Simulation summary

PBEsol on rescaled r2SCAN geometries run on CoSi (#198), free-standing 1.75 nm thick (100) film, 32 atomic layers, both faces Co/Si-terminated and cut 0.87 Å above the next Co/Si layer, with 5.2 O atoms/nm² adsorbed in an ordered layer on the top face, 300 K, current along the more conductive in-plane <100> axis (remark: not checked against measurements) finished: ballistic conductance per width = 4.82 G₀/nm, ballistic conductance per cross-sectional area = 0.213 ×10¹⁵ S/m², ratio to the bulk's ballistic conductance per area = 2.81, ratio to the bulk's conductivity (at the same constant relaxation time) = 2.08, share of the ballistic conductance in the majority spin channel = 50 %
RPBE on rescaled r2SCAN geometries run on WC (#187), free-standing 0.71 nm thick (0001) film, 5 atomic layers, both faces W-terminated, with 6.8 H atoms/nm² adsorbed in an ordered layer on the top face, 300 K, current along [1-100] (remark: not checked against measurements) finished: ballistic conductance per width (Fermi level shifted by -0.2 eV) = 5.33 G₀/nm, ballistic conductance per width (Fermi level shifted by -0.1 eV) = 5.96 G₀/nm, ballistic conductance per width (Fermi level shifted by +0.1 eV) = 6.17 G₀/nm, ballistic conductance per width (Fermi level shifted by +0.2 eV) = 5.56 G₀/nm
r2SCAN run on TaSi2 (#180), free-standing 0.37 nm thick (10-10) film, 5 atomic layers, both faces Si-terminated and cut 0.66 Å above the next Si layer, 300 K, current along [1-210] (remark: not checked against measurements) finished: ballistic conductance per width (Fermi level shifted by -0.2 eV) = 2.75 G₀/nm, ballistic conductance per width (Fermi level shifted by -0.1 eV) = 2.42 G₀/nm, ballistic conductance per width (Fermi level shifted by +0.1 eV) = 2.83 G₀/nm, ballistic conductance per width (Fermi level shifted by +0.2 eV) = 2.62 G₀/nm
RPBE on rescaled r2SCAN geometries run on PdSi (#62), free-standing 0.52 nm thick (010) film, 3 atomic layers, 300 K, current along [001] (remark: not checked against measurements) finished: ballistic conductance per width (Fermi level shifted by -0.2 eV) = 2.64 G₀/nm, ballistic conductance per width (Fermi level shifted by -0.1 eV) = 2.87 G₀/nm, ballistic conductance per width (Fermi level shifted by +0.1 eV) = 3.80 G₀/nm, ballistic conductance per width (Fermi level shifted by +0.2 eV) = 3.36 G₀/nm
RPBE on rescaled r2SCAN geometries run on CoSi2 (#225), free-standing 1.13 nm thick (110) film, 6 atomic layers, with 5 H atoms/nm² adsorbed in an ordered layer on the top face, 300 K, current along [001] (remark: not checked against measurements) finished: ballistic conductance per width (Fermi level shifted by -0.2 eV) = 5.19 G₀/nm, ballistic conductance per width (Fermi level shifted by -0.1 eV) = 5.03 G₀/nm, ballistic conductance per width (Fermi level shifted by +0.1 eV) = 6.39 G₀/nm, ballistic conductance per width (Fermi level shifted by +0.2 eV) = 6.47 G₀/nm
r2SCAN run on MoP (P-6m2), free-standing 1.13 nm thick (11-20) film, 7 atomic layers, with 5.6 N atoms/nm² adsorbed in an ordered layer on the top face, 300 K, current along [0001] (remark: not checked against measurements; magnetic here, unlike the bulk, perhaps spuriously; functionals differ widely on its moments) finished: ballistic conductance per width (Fermi level shifted by -0.2 eV) = 6.61 G₀/nm, ballistic conductance per width (Fermi level shifted by -0.1 eV) = 5.60 G₀/nm, ballistic conductance per width (Fermi level shifted by +0.1 eV) = 6.18 G₀/nm, ballistic conductance per width (Fermi level shifted by +0.2 eV) = 6.17 G₀/nm
r2SCAN run on TaC (#225), free-standing 0.89 nm thick (100) film, 4 atomic layers, 300 K, current along [011] (remark: not checked against measurements) finished: ballistic conductance per width (Fermi level shifted by -0.2 eV) = 11.1 G₀/nm, ballistic conductance per width (Fermi level shifted by -0.1 eV) = 11.4 G₀/nm, ballistic conductance per width (Fermi level shifted by +0.1 eV) = 11.8 G₀/nm, ballistic conductance per width (Fermi level shifted by +0.2 eV) = 12.0 G₀/nm
PBEsol + non-self-consistent spin-orbit coupling on rescaled r2SCAN geometries run on HfN (#225), free-standing 2.99 nm thick (111) film, 23 atomic layers, both faces Hf-terminated, 300 K, current along [1-21] (remark: not checked against measurements; a slightly lower magnetic state may exist) finished: ballistic conductance per width = 26.6 G₀/nm, ballistic conductance per cross-sectional area = 0.692 ×10¹⁵ S/m², ratio to the bulk's ballistic conductance per area = 0.600, ratio to the bulk's conductivity (at the same constant relaxation time) = 0.323
RPBE on rescaled r2SCAN geometries run on TaAs (I41md), free-standing 0.59 nm thick (001) film, 4 atomic layers, unlike faces with the top one Ta-terminated, with 8.4 N atoms/nm² adsorbed in an ordered layer on the top face, 300 K, current along the more conductive in-plane <100> axis (remark: not checked against measurements) finished: ballistic conductance per width = 6.33 G₀/nm, ballistic conductance per cross-sectional area = 0.829 ×10¹⁵ S/m², ratio to the bulk's ballistic conductance per area = 20.5, ratio to the bulk's conductivity (at the same constant relaxation time) = 14.9, ratio to the clean film's ballistic conductance (along the same crystal direction) = 1.89
r2SCAN run on Re (#194), free-standing 2.9 nm thick (0001) film, 13 atomic layers, 300 K, current along [1-100] (remark: not checked against measurements; a lower magnetic state may have been missed) finished: ballistic conductance per width = 40.9 G₀/nm, ballistic conductance per cross-sectional area = 1.09 ×10¹⁵ S/m², ratio to the bulk's ballistic conductance per area = 0.982, ratio to the bulk's conductivity (at the same constant relaxation time) = 0.950
r2SCAN run on NbAs (I41md), free-standing 1.73 nm thick (100) film, 10 atomic layers, 300 K, current along [010] (remark: not checked against measurements; magnetic here, unlike the bulk, perhaps spuriously; functionals differ widely on its moments) finished: ballistic conductance per width (Fermi level shifted by -0.2 eV) = 6.59 G₀/nm, ballistic conductance per width (Fermi level shifted by -0.1 eV) = 4.38 G₀/nm, ballistic conductance per width (Fermi level shifted by +0.1 eV) = 3.32 G₀/nm, ballistic conductance per width (Fermi level shifted by +0.2 eV) = 3.85 G₀/nm
r2SCAN run on Pt2Al3 (#164), free-standing 0.8 nm thick (10-10) film, 7 atomic layers, both faces Al-terminated, 300 K, current along [1-210] (remark: not checked against measurements) finished: ballistic conductance per width (Fermi level shifted by -0.2 eV) = 3.22 G₀/nm, ballistic conductance per width (Fermi level shifted by -0.1 eV) = 2.95 G₀/nm, ballistic conductance per width (Fermi level shifted by +0.1 eV) = 2.51 G₀/nm, ballistic conductance per width (Fermi level shifted by +0.2 eV) = 3.81 G₀/nm
PBEsol on rescaled r2SCAN geometries run on Ir (Fm-3m), free-standing 5.01 nm thick (100) film, 26 atomic layers, 300 K, current along [001] (remark: not checked against measurements) finished: ballistic conductance per width = 113 G₀/nm, ballistic conductance per cross-sectional area = 1.75 ×10¹⁵ S/m², ratio to the bulk's ballistic conductance per area = 0.852, ratio to the bulk's conductivity (at the same constant relaxation time) = 0.728
r2SCAN run on TiSi2 (#70), free-standing 0.62 nm thick (010) film, with a the shortest axis and c the longest, 9 atomic layers, both faces Si-terminated and cut 0.72 Å above the next Ti layer, with 4.9 N atoms/nm² adsorbed in an ordered layer on the top face, 300 K, current along [10-1] (remark: not checked against measurements; partly reconstructed from the ideal cut) finished: ballistic conductance per width (Fermi level shifted by -0.2 eV) = 2.21 G₀/nm, ballistic conductance per width (Fermi level shifted by -0.1 eV) = 1.90 G₀/nm, ballistic conductance per width (Fermi level shifted by +0.1 eV) = 3.19 G₀/nm, ballistic conductance per width (Fermi level shifted by +0.2 eV) = 3.07 G₀/nm
r2SCAN run on Al3Ir (#194), free-standing 1.94 nm thick (10-10) film, 16 atomic layers, both faces Al-terminated, 300 K, current along [0001] (remark: not checked against measurements; partly reconstructed from the ideal cut) finished: ballistic conductance per width = 4.44 G₀/nm, ballistic conductance per cross-sectional area = 0.177 ×10¹⁵ S/m², ratio to the bulk's ballistic conductance per area = 0.532, ratio to the bulk's conductivity (at the same constant relaxation time) = 0.381
RPBE on rescaled r2SCAN geometries run on IrSi (#62), free-standing 0.83 nm thick (101) film, 12 atomic layers, both faces Ir-terminated and cut 0.21 Å above the next Si layer, 300 K, current along [010] (remark: not checked against measurements; functionals differ widely on its moments) finished: ballistic conductance per width (Fermi level shifted by -0.2 eV) = 6.11 G₀/nm, ballistic conductance per width (Fermi level shifted by -0.1 eV) = 7.21 G₀/nm, ballistic conductance per width (Fermi level shifted by +0.1 eV) = 7.79 G₀/nm, ballistic conductance per width (Fermi level shifted by +0.2 eV) = 7.77 G₀/nm
r2SCAN run on TiN (#225), free-standing 1.06 nm thick (100) film, 5 atomic layers, with 5.6 N atoms/nm² adsorbed in an ordered layer on the top face, 300 K, current along [011] (remark: not checked against measurements; the adsorbed layer is unstable against desorbing as molecules) finished: ballistic conductance per width = 14.7 G₀/nm, ballistic conductance per cross-sectional area = 1.07 ×10¹⁵ S/m², ratio to the bulk's ballistic conductance per area = 0.854, ratio to the bulk's conductivity (at the same constant relaxation time) = 0.722, ratio to the clean film's ballistic conductance (along the same crystal direction) = 0.839
RPBE on rescaled r2SCAN geometries run on Ta2N (#164), free-standing 0.7 nm thick (01-11) film, 9 atomic layers, both faces Ta-terminated and cut 0.18 Å above the next N layer, 300 K, current along [2-1-10] (remark: not checked against measurements) finished: ballistic conductance per width (Fermi level shifted by -0.2 eV) = 3.68 G₀/nm, ballistic conductance per width (Fermi level shifted by -0.1 eV) = 4.19 G₀/nm, ballistic conductance per width (Fermi level shifted by +0.1 eV) = 3.60 G₀/nm, ballistic conductance per width (Fermi level shifted by +0.2 eV) = 4.05 G₀/nm
PBEsol + non-self-consistent spin-orbit coupling on rescaled r2SCAN geometries run on Pd2Al3 (P-3m1), free-standing 1.48 nm thick (11-20) film, 7 atomic layers, 300 K, current along [1-100] (remark: not checked against measurements) finished: ballistic conductance per width (Fermi level shifted by -0.2 eV) = 9.19 G₀/nm, ballistic conductance per width (Fermi level shifted by -0.1 eV) = 9.49 G₀/nm, ballistic conductance per width (Fermi level shifted by +0.1 eV) = 9.03 G₀/nm, ballistic conductance per width (Fermi level shifted by +0.2 eV) = 9.26 G₀/nm
PBEsol + non-self-consistent spin-orbit coupling on rescaled r2SCAN geometries run on Os (#194), free-standing 1.08 nm thick (0001) film, 5 atomic layers, with 7.7 N atoms/nm² adsorbed in an ordered layer on the top face, 300 K, current along [1-100] (remark: not checked against measurements) finished: ballistic conductance per width (Fermi level shifted by -0.2 eV) = 14.7 G₀/nm, ballistic conductance per width (Fermi level shifted by -0.1 eV) = 15.4 G₀/nm, ballistic conductance per width (Fermi level shifted by +0.1 eV) = 16.5 G₀/nm, ballistic conductance per width (Fermi level shifted by +0.2 eV) = 16.2 G₀/nm
RPBE on rescaled r2SCAN geometries run on PtAl2 (#225), free-standing 0.79 nm thick (100) film, 5 atomic layers, both faces Al-terminated, 300 K, current along [001] (remark: not checked against measurements) finished: ballistic conductance per width (Fermi level shifted by -0.2 eV) = 7.95 G₀/nm, ballistic conductance per width (Fermi level shifted by -0.1 eV) = 8.49 G₀/nm, ballistic conductance per width (Fermi level shifted by +0.1 eV) = 8.83 G₀/nm, ballistic conductance per width (Fermi level shifted by +0.2 eV) = 8.71 G₀/nm
RPBE on rescaled r2SCAN geometries run on NiSi (#62), free-standing 1.17 nm thick (010) film, 7 atomic layers, with 3.5 Cl atoms/nm² adsorbed in an ordered layer on the top face, 300 K, current along [100] (remark: not checked against measurements) finished: ballistic conductance per width = 7.60 G₀/nm, ballistic conductance per cross-sectional area = 0.496 ×10¹⁵ S/m², ratio to the bulk's ballistic conductance per area = 0.779, ratio to the bulk's conductivity (at the same constant relaxation time) = 0.514, ratio to the clean film's ballistic conductance (along the same crystal direction) = 0.851
RPBE on rescaled r2SCAN geometries run on PtAl (#198), free-standing 1.22 nm thick (100) film, 10 atomic layers, both faces Al/Pt-terminated and cut 0.92 Å above the next Al/Pt layer, with 4.2 F atoms/nm² adsorbed in an ordered layer on the top face, 300 K, current along the less conductive in-plane <100> axis (remark: not checked against measurements) finished: ballistic conductance per width (Fermi level shifted by -0.2 eV) = 5.68 G₀/nm, ballistic conductance per width (Fermi level shifted by -0.1 eV) = 4.21 G₀/nm, ballistic conductance per width (Fermi level shifted by +0.1 eV) = 4.74 G₀/nm, ballistic conductance per width (Fermi level shifted by +0.2 eV) = 5.00 G₀/nm
PBEsol + non-self-consistent spin-orbit coupling on rescaled r2SCAN geometries run on RhSi (#62), free-standing 0.31 nm thick (010) film, 2 atomic layers, 300 K, current along [001] (remark: not checked against measurements; very sensitive to the Fermi level) finished: ballistic conductance per width = 1.84 G₀/nm, ballistic conductance per cross-sectional area = 0.463 ×10¹⁵ S/m², ratio to the bulk's ballistic conductance per area = 1.97, ratio to the bulk's conductivity (at the same constant relaxation time) = 1.88
PBEsol on rescaled r2SCAN geometries run on Ti (#194), free-standing 2.9 nm thick (10-11) film, 26 atomic layers, both faces Ti-terminated and cut 0.37 Å above the next layer, 300 K, current along [11-2-3] (remark: not checked against measurements; functionals differ widely on its moments) finished: ballistic conductance per width = 16.6 G₀/nm, ballistic conductance per cross-sectional area = 0.449 ×10¹⁵ S/m², ratio to the bulk's ballistic conductance per area = 0.629, ratio to the bulk's conductivity (at the same constant relaxation time) = 0.363, share of the ballistic conductance in the majority spin channel = 47 %
PBEsol run on Pt (Fm-3m), free-standing 0.68 nm thick (111) film, 3 atomic layers, with 7.5 O atoms/nm² adsorbed in an ordered layer on the top face, 300 K, current along [1-21] (remark: not checked against measurements) finished: ballistic conductance per width (Fermi level shifted by -0.2 eV) = 10.4 G₀/nm, ballistic conductance per width (Fermi level shifted by -0.1 eV) = 8.71 G₀/nm, ballistic conductance per width (Fermi level shifted by +0.1 eV) = 9.90 G₀/nm, ballistic conductance per width (Fermi level shifted by +0.2 eV) = 9.64 G₀/nm
RPBE on rescaled r2SCAN geometries run on OsSi (#221), free-standing 0.44 nm thick (100) film, 3 atomic layers, both faces Si-terminated, 300 K, current along [011] (remark: not checked against measurements) finished: ballistic conductance per width (Fermi level shifted by -0.2 eV) = 6.14 G₀/nm, ballistic conductance per width (Fermi level shifted by -0.1 eV) = 4.99 G₀/nm, ballistic conductance per width (Fermi level shifted by +0.1 eV) = 4.90 G₀/nm, ballistic conductance per width (Fermi level shifted by +0.2 eV) = 4.58 G₀/nm
PBEsol on rescaled r2SCAN geometries run on Cu2Al3 (#164), free-standing 0.43 nm thick (10-10) film, 4 atomic layers, both faces Al-terminated, 300 K, current along [1-210] (remark: not checked against measurements) finished: ballistic conductance per width = 6.82 G₀/nm, ballistic conductance per cross-sectional area = 1.24 ×10¹⁵ S/m², ratio to the bulk's ballistic conductance per area = 2.14, ratio to the bulk's conductivity (at the same constant relaxation time) = 2.39
r2SCAN run on Pt2Si (#139), free-standing 3.08 nm thick (001) film, 21 atomic layers, both faces Si-terminated, 300 K, current along [010] (remark: not checked against measurements) finished: ballistic conductance per width = 14.7 G₀/nm, ballistic conductance per cross-sectional area = 0.369 ×10¹⁵ S/m², ratio to the bulk's ballistic conductance per area = 0.743, ratio to the bulk's conductivity (at the same constant relaxation time) = 0.532
RPBE on rescaled r2SCAN geometries run on CuAl2 (I4/mcm), free-standing 3.11 nm thick (110) film, 29 atomic layers, both faces Al-terminated and cut 1.35 Å above the next Al layer, with 4.9 F atoms/nm² adsorbed in an ordered layer on the top face, 300 K, current along [001] (remark: not checked against measurements) finished: ballistic conductance per width = 27.8 G₀/nm, ballistic conductance per cross-sectional area = 0.680 ×10¹⁵ S/m², ratio to the bulk's ballistic conductance per area = 0.602, ratio to the bulk's conductivity (at the same constant relaxation time) = 0.450, ratio to the clean film's ballistic conductance (along the same crystal direction) = 0.768
PBEsol + non-self-consistent spin-orbit coupling on rescaled r2SCAN geometries run on NbP (I41md), free-standing 0.67 nm thick (100) film, 4 atomic layers, with 2.6 N atoms/nm² adsorbed in an ordered layer on the top face, 300 K, current along [010] (remark: not checked against measurements; functionals differ widely on its moments) finished: ballistic conductance per width = 4.00 G₀/nm, ballistic conductance per cross-sectional area = 0.467 ×10¹⁵ S/m², ratio to the bulk's ballistic conductance per area = 8.01, ratio to the bulk's conductivity (at the same constant relaxation time) = 3.67, ratio to the clean film's ballistic conductance (along the same crystal direction) = 0.984
r2SCAN run on Ru2Si (Pnma), free-standing 0.7 nm thick (100) film, 16 atomic layers, both faces Ru-terminated and cut 0.18 Å above the next Si layer, 300 K, current along [010] (remark: not checked against measurements; magnetic here, unlike the bulk, perhaps spuriously; functionals differ widely on its moments) finished: ballistic conductance per width = 6.89 G₀/nm, ballistic conductance per cross-sectional area = 0.760 ×10¹⁵ S/m², ratio to the bulk's ballistic conductance per area = 1.01, ratio to the bulk's conductivity (at the same constant relaxation time) = 0.835, share of the ballistic conductance in the majority spin channel = 54 %